First-principles data

monolayer GeS (SnS type), at -2% strain along the armchair axis with the other axis held, in a form with the polar displacement turned along the zigzag axis, on the polar form's lattice; r²SCAN+rVV10 (remark: not checked against measurements); energy referenced to the polar state 738.43 meV per 4-atom cell